Simulation summary

AlP [Imm2], neutral P vacancy, under -1% of biaxial strain in the (110) plane, 32-atom cell by PBEsol → net μ_spin per cell 0.998 μB, largest local magnetic moment (spin contribution) 0.066 μB
Si4Ge3C [P3m1, trigonal] by PBE → formation energy from the elements 0.29 eV atom⁻¹